Calculated properties

[r2SCAN] NbIrCuIn (F-43m): energy above hull (E_hull) = 56 meV/atom, cohesion energy = 5.23 eV atom⁻¹, theoretical density = 12.05 g cm⁻³, formation enthalpy with spin-orbit coupling = -0.267 eV atom⁻¹